First-principles data

According to LDA, a neutral missing tin atom in Y6CoSn2 [P31m, #157] (27-atom cell, from the pure elements) (remark: doubtful: it includes the strain energy of another functional's geometry) has a ΔEf of 3.38 eV.
According to rSCAN, a neutral missing germanium atom in HfGeSiN4 [I212121, #24] (28-atom cell, from the pure elements) (remark: doubtful: it includes the strain energy of another functional's geometry) has a ΔEf of 5.91 eV.
At the r2SCAN+D3(BJ) level, a neutral Se-on-S antisite in Cd2Zn3SSe4 [C2] (40-atom cell, from the pure elements) shows a ΔEf of 0.33 eV.
At the PBEsol level, a neutral missing zirconium atom (14-fold site) in Zr3InC [C2/m, #12] (30-atom cell, from the pure elements) shows a ΔEf of 2.66 eV.
At the PBEsol level, a neutral Mo-on-Ta antisite in TaNbMoRh [F-43m] (32-atom cell, from the pure elements) shows a ΔEf of 0.91 eV.
At the HSE06 level, a neutral tellurium self-interstitial in Li2PdTeO6 [R3, #146] (40-atom cell, from the pure elements) (remark: doubtful: it includes the strain energy of another functional's geometry) shows a ΔEf of 1.39 eV.
At the HSE06+D3(BJ) level, a neutral missing tellurium atom (site 1 of 6) in HfZrTiTe6 [P3m1, #156] (36-atom cell, from the pure elements) (remark: doubtful: it includes the strain energy of another functional's geometry) shows a ΔEf of 3.79 eV.
At the HSE06 level, a neutral Pd vacancy (next to 2 Ag and 6 Sn) in Pd2AuAgSn4 [P2/m] (32-atom cell, from the pure elements) (remark: doubtful: it includes the strain energy of another functional's geometry) shows a ΔEf of 1.82 eV.
According to PET-OMat-S (machine-learned potential), a neutral N vacancy (next to 4 V and 2 W) in V2W2CN3 [Fmm2] (24-atom cell, from the pure elements) has a ΔEf of 2.95 eV.
According to HSE06, a neutral Sr vacancy in Rb2SrCaAs2 [P-4m2] (24-atom cell, from the pure elements) (remark: doubtful: it includes the strain energy of another functional's geometry) has a ΔEf of 4.34 eV.
At the PBEsol level, a neutral missing titanium atom (12-fold site) in Ti3B2 [P4/mbm, #127] (30-atom cell, B-rich) shows a ΔEf of 0.96 eV.
At the BEEF-vdW level, a neutral Pt vacancy (next to 8 Pt and 4 Y) in YHfPt6 [P4/mmm] (32-atom cell, from the pure elements) (remark: doubtful: it includes the strain energy of another functional's geometry) shows a ΔEf of 1.68 eV.